r2SCAN gives a free-standing (100) slab, 4.88 nm thick, of PtAl (P2$_1$3, cubic) (thickness: 40 atomic layers, termination on both faces: Al/Pt cut 0.92 Å above the next Al/Pt layer, temperature: 300 K, current direction: more conductive in-plane <100>, projection: atomic spheres) a share of the ballistic conductance (layer 13 from the top, Al/Pt) of 1.9 %, a share of the ballistic conductance (layer 14 from the top, Al/Pt) of 2.1 %, a share of the ballistic conductance (layer 15 from the top, Al/Pt) of 2.1 %, a share of the ballistic conductance (layer 16 from the top, Al/Pt) of 2.1 %, a share of the ballistic conductance (layer 17 from the top, Al/Pt) of 2.2 % and a share of the ballistic conductance (layer 18 from the top, Al/Pt) of 2.3 %.